First-principles data

Calculations on Sr2Ca3Sb4 in P21/c with HSE06 with spin–orbit coupling yield a undoped carriers of each sign (300 K) of 4.3e+15 per cm³, a undoped carriers of each sign (600 K) of 1.8e+18 per cm³ and a undoped carriers of each sign (900 K) of 1.8e+19 per cm³.

Calculations on MgBeO2 in Pna21 (at 600 K) with r2SCAN meta-GGA yield a frequency below which heat is carried in 100 nm grains (50%) of 155 cm-1 and a frequency below which heat is carried in 100 nm grains (90%) of 456 cm-1.

Calculations on Sr4Zr4O11 in P1 with r2SCAN meta-GGA yield a vibrational free energy (50 K) of 53 meV/atom, a vibrational free energy (100 K) of 50 meV/atom, a vibrational free energy (200 K) of 38 meV/atom, a vibrational free energy (298 K) of 17 meV/atom, a vibrational free energy (600 K) of -86 meV/atom and a vibrational free energy (1000 K) of -280 meV/atom.

With r2SCAN with spin–orbit coupling, we obtain for mobile holes (h⁺) in baddeleyite-type tantalum oxide nitride a Seebeck coefficient at 900 K (doping 1e+18 per cm³) of 836 μV/K, a Seebeck coefficient at 900 K (doping 1e+19 per cm³) of 638 μV/K, a Seebeck coefficient at 900 K (doping 1e+20 per cm³) of 440 μV/K and a Seebeck coefficient at 900 K (doping 1e+21 per cm³) of 247 μV/K.